Simulation summary

r²SCAN gives YGe (Pnma) (remark: without LO-TO splitting) an ω_max(Γ) of 206 cm⁻¹.

r2SCAN+U gives rhodonite (MnSiO₃) (remark: without LO-TO splitting) an ω_max(Γ) of 1131 cm⁻¹.